Calculated properties

Task: estimate the LAK result for RuCoPdSi6 in Imm2.
Answer: average DOS within approximately ±0.2 eV of the Fermi level 0.177 states/eV per atom

Q: What does LDA give for cubic CeS (cerium monosulfide) in Fm-3m (remark: doubtful)?
A: The average DOS within approximately ±0.2 eV of the Fermi level is 2.178 states/eV per atom.

Q: What does PBE+D3 give for monoclinic SbAs7 in Pm (+0.5% biaxial strain in the (100) plane) (remark: doubtful)?
A: The average DOS within approximately ±0.2 eV of the Fermi level is 0.095 states/eV per atom.

Task: estimate the PBE result for cubic PrYAl4 in F-43m (+2% biaxial strain in the (001) plane, other dimensions held).
Answer: average DOS within approximately ±0.2 eV of the Fermi level 1.748 states/eV per atom, spin polarization around the Fermi energy 61.64 %, highest spin moment of any atom 2.057 μ_B and mean in-plane stress σ_∥ (positive = tensile) 3.309 GPa

Q: What does PBE give for HfTaGe2Si2 in C2?
A: The average DOS within approximately ±0.2 eV of the Fermi level is 0.284 states/eV per atom.

Q: What does r2SCAN give for orthorhombic TaNbO4 in Cmmm (at 5 GPa)?
A: The average DOS within approximately ±0.2 eV of the Fermi level is 0.437 states/eV per atom.

Task: estimate the PBEsol result for Al2WMo in C2/m (+2% biaxial strain in the (001) plane, other dimensions held).
Answer: average DOS within approximately ±0.2 eV of the Fermi level 0.526 states/eV per atom, mean Fermi velocity ⟨v_F⟩ 6.217 10⁵ m/s, elastic strain energy 17.01 meV per atom and mean in-plane stress σ_∥ (positive = tensile) 8.791 GPa

Task: estimate the PW91 result for orthorhombic ZrOHCl in Pmm2 (+0.8% biaxial strain in the (001) plane).
Answer: average DOS within approximately ±0.2 eV of the Fermi level 0.576 states/eV per atom and mean Fermi velocity ⟨v_F⟩ 2.147 10⁵ m/s

Q: What does PBEsol give for LaNiIn2 in Cmmm?
A: The average DOS within approximately ±0.2 eV of the Fermi level is 0.716 states/eV per atom.

Task: estimate the revPBE+D3(BJ) result for Hg2PCl in R3m (on the lattice of Hg2AsCl).
Answer: average DOS within approximately ±0.2 eV of the Fermi level 0.125 states/eV per atom

Task: estimate the r2SCAN result for orthorhombic NbTaRuCo5 in Pmm2.
Answer: average DOS within approximately ±0.2 eV of the Fermi level 0.796 states/eV per atom

Q: What does PBE give for cubic HfMoSi in F-43m (on the lattice of HfCoSi) (remark: doubtful)?
A: The average DOS within approximately ±0.2 eV of the Fermi level is 0.401 states/eV per atom.